Calculated properties

Compound	System	Method	Remark	Reaction entropy at 298 K and 1 bar [J/(mol K)]	Zero-point contribution to the reaction enthalpy [kJ/mol]
gas-phase reaction RuO4 + SiCl(OSiH3)3 → RuO3(OSi(OSiH3)3)Cl	second reactant: a molecular model of a chloride; surface modeled: silica	ωB97X-D3(BJ)	a species has a lower, rearranged form	-165.5	2.7
the gas-phase addition WO2Cl2 + Si2H6 → W(SiH3O)2Cl2	-	ωB97X-D3(BJ)	-	-122.5	8.1
gas-phase reaction SiH2Cl2 + (CH3)2NNH2 → SiH2ClNHN(CH3)2 + HCl	-	ωB97X-D3(BJ)	-	-22.4	-12.2
the gas-phase reaction Hf(N(CH3)2)3Cp + SiH3OH → Hf(N(CH3)2)3(OSiH3) + CpH	second reactant: a molecular model of a lone silanol, in its smallest model; surface modeled: silica	ωB97X-D3(BJ)	-	32.1	-3.6
vapor-phase ligand metathesis of HfCl4 with Al(CH3)3 giving Hf(CH3)Cl3 and Al(CH3)2Cl	-	ωB97X-D3(BJ)	-	20.8	-0.6
gas-phase reaction Si(CH3)3(NHSi(CH3)3) + SiH(OSiH3)3 → SiH(CH3)3 + Si(CH3)3(NHSi(OSiH3)3)	second reactant: a molecular model of a hydride; surface modeled: silica	ωB97X-D3(BJ)	-	-7.6	-0.6
MoO2F2 + SiH3 → MoO2F + SiH3F (abstraction, gas phase)	-	ωB97X-D3(BJ)	-	15.8	7.3
gas-phase oxidative addition Mo(CH2CHCH2)Cp(CO) + SiH2Cl2 → MoH(CH2CHCH2)(SiHCl2)Cp(CO)	-	ωB97X-D3(BJ)	-	-188.0	8.4